Calculated properties

β-Sn (433) twin GB
functional: DFT (r2SCAN)
remark: r2SCAN puts another bulk phase lower; a lower structure may exist; may depend on the cell's size; the boundary is a wide layer
nearest-neighbour Sn–Sn distance: 2.89 angstrom